Calculated properties

crystal & symmetry & system & functional & result & experimental value \\
\hline
SrCaS$_4$ & I422, #97 & - & HSE06+D3 & calculated lowest direct bandgap 2.97 eV; crystal density 3.31 g/cm^3; energy relative to the most stable decomposition products 26 meV per atom & - \\
Sc2TcAu & P4/mmm & - & r²SCAN & r2SCAN square-wire resistivity ρ (w = 8 nm, T = 300 K) 17.9 μΩ-cm & - \\
gamma′-tetrairon nitride & - & - & r²SCAN & crystal density 7.24 g/cm^3; energy relative to the most stable decomposition products 18 meV per atom; atomisation energy per atom 4.75 eV per atom; density of states at the Fermi level 0.48 per eV per atom & density = 7212 kg/m³ (E2_1 cubic) \\
LaRu$_2$Si$_2$ & I4/mmm, #139 & wavelength: 633, thickness: 10 & r2SCAN, from the optical spectrum & plasma frequency of the conduction electrons 4.18 eV & - \\
PdPt$_3$ & P6$_3$/mmc, #194 & - & anisotropic Eliashberg theory in PBEsol & superconducting transition temperature from anisotropic Eliashberg theory 2.3 K & - \\
Ag5Pb2O6 & P-31m & - & r²SCAN & crystal density 8.80 g/cm^3; energy relative to the most stable decomposition products -10 meV per atom; atomisation energy per atom 3.42 eV per atom; density of states at the Fermi level 0.10 per eV per atom & - \\
Li2MgSn & Fm-3m & - & r²SCAN & phonon-limited resistivity at 300 K along the most conductive direction (r2SCAN) 19.37 μΩ-cm; maximum-to-minimum directional resistivity ratio from the r²SCAN functional 1; Ziman resistivity ρ$_e$-ph at T = 77 K (r²SCAN) 3.60 μΩ-cm; phonon-limited (1/ρ)(dρ/dT) at T = 300 K from r2SCAN 0.36 % per K; Drude momentum relaxation time at T = 300 K calculated with r²SCAN 12.1 fs; plasma energy ħω_p (r2SCAN) 4.56 eV & - \\
Ba3Hg2O5 & P-3m1 & - & r2SCAN, of the electrons alone & birefringence magnitude 0.221; refr. index 1.906 & - \\